Calculated properties

When the reaction La-O + H2 → La-H + H-O of one molecule with one La-O bond in amorphous-phase La2O3 (at one 2.31 Å bond picked as typical, with the attacked La bonded to 5 O, and the leaving O to 4 La at angles of 98°, 103° and 124° to the bond) is calculated with r²SCAN on r²SCAN+rVV10 geometries (remark: the same calculation in r2SCAN+rVV10 missed its lab check on reaction energies; a learned potential made the glass; other bonds change too; the search is unsure in glasses with a metal; the attacked bond doesn't fully break), the Δ_rE relative to the infinitely separated molecule and glass, negative if exoergic is 0.51 eV.

We ran DFT-HSE06 on mercury on the silicon site in beta-trisilicon tetranitride (charge -1, spin 1/2, about Cs symmetry, nucleus: Si with 4 N at 1.68 to 1.74 Å, 1.68 Å from the atom with the most spin) (remark: the isotropic part lacks core polarization) and found that its isotropic hyperfine interaction with the ²⁹Si nucleus is 18.2 MHz and its axial component b of the ²⁹Si hyperfine tensor (A∥ = a + 2b) is -1.69 MHz.

When gold on the barium site in rhombohedral barium metatitanate is calculated with DFT-r2SCAN, the distance between Au and its nearest neighbor O in the -1 charge state is 2.58 Å and the Au off-site displacement, q = -1 is 0.28 Å.

When the band of the symmetric C-H stretch of CH3 bonded to O (one mode per cell) at the reacting site after the step O-H* + SiMe3(OMe) → O-SiMe2(OMe)* + CH4 on a-SiO2 with 4.1 surface OH sites per nm² (1.5 nm² cell) is calculated with DFT-PBEsol (remark: not checked against measurements; one small patch, and a learned potential made the glass; the product may have lower forms; rough, from few k-points), the integrated IR absorption intensity per cell, summed over both in-plane polarisations is 32 km/mol.